r2SCAN+rVV10 gives the etch step (*O)3SiF + HF(g) + HF(g) → (*O)2SiF2 + *OH + HF(g) (HF breaking the Si-O back bond, with a second HF as the proton's relay) on α-quartz SiO2 (10-10) slab, vicinal silanol coverage 7.6 nm⁻² (1.31 nm² surface cell) (remark: the reference surface relaxed to a lower form) a lower bound on the transition state's imaginary frequency of 492 cm-1.

r2SCAN+rVV10 gives the reaction SiH4(g) + H* → SiH3* + H2(g) (exchange with a surface group; the molecule's Si atom gives one of its own H atoms to the leaving group, and takes the surface's) at a surface Sn atom next to Ge on H-covered Ge(001)-2×1 (2.56 nm² cell) a lower bound on the transition state's imaginary frequency of 1059 cm-1.

r2SCAN+rVV10 gives the etch step Cl(g) → Cl (on the site's own Si), with the surface's Ge-Si parted (the first reaction of Cl• near the Si-Si back bond of (*Ge)(*Si)SiCl2; once the site has reacted with 1 Cl2; Ge in place of one of the site's Si neighbours) on (2×1) Si(100) with one chlorine atom chemisorbed on each atom of the surface dimers (1.18 nm² surface cell) (remark: includes the strain of a crowded layer; so low a frequency is only rough) a lower bound on the transition state's imaginary frequency of 44 cm-1.

r2SCAN+rVV10 predicts that the etch step *GaCl2 + HCl(g) → *GaCl2-Cl + H (on 1 As), where Cl is shared with Ga (HCl splitting its H-Cl bond; once the site has reacted with 2 HCl) on (110) face of In0.5Ga0.5As with no preadsorbed species (1.46 nm² surface cell) (remark: the alloy is an ordered stand-in; the molecule first splits at other atoms; the reference surface relaxed to a lower form; the saddle covers only a later part of the step; the site starts with other ligands than the equation's; so low a frequency is only rough) has a lower bound on the transition state's imaginary frequency of 77 cm-1.

r2SCAN+rVV10 predicts that the etch step CF3I(g) → CF3 (on 1 O) + I (on 1 Al), with the surface's O-Al and O-Al formed (CF3I breaking its C-I bond) on clean (0001) face of α-phase Al2O3 (1.37 nm² surface cell) (remark: the saddle may be that of another motion; so low a frequency is only rough) has a lower bound on the transition state's imaginary frequency of 125 cm-1.

r2SCAN+rVV10 gives the etch step CHF3(g) → CHF2 (on 1 O) + F (on 1 Ge) (CHF3 breaking its C-F bond) on adsorbate-free rutile GeO2(110) (1.07 nm² surface cell) (remark: sensitive to the slab's thickness; so low a frequency is only rough) a lower bound on the transition state's imaginary frequency of 111 cm-1.